{"compound": "PtNiZn₃(001) slab", "space_group": "C2/c, #15", "system": "slab thickness = 8.6 Å", "method": "vdW-DF3-opt2", "remark": "doubtful: it includes the strain energy of another functional's geometry", "γ_surf [J/m^2]": 1.41}